Simulation summary

## a-HfO2 with a surface OH coverage of 6.7 per nm², reaction OctSH → C8H17S* + H* (by S-H scission; OctSH = 1-octanethiol), 2.39 nm² cell
r2SCAN+rVV10 results
remark: one patch of a glass that a learned potential made
net Bader charge of the reacting Hf atom at the TS: 2.69 e
net Bader charge of the reacting O atom at the TS: -1.23 e
net Bader charge of the reacting S atom at the TS: -0.55 e
net Bader charge of the reacting H atom at the TS: 0.47 e